Simulation summary

Task: estimate the r2SCAN result for an In atom (bonded to 6 O at 2.08 to 2.56 Å) in amorphous indium zinc oxide with an atomic In:Zn ratio of 2:1 (defect-free quenched configuration #1) (remark: such values missed their lab check, which had only other elements; a learned potential made the glass; the sign means little, as η is near 1).
Answer: ¹¹⁵In quadrupolar coupling constant C_Q 212 MHz and quadrupolar asymmetry 0.96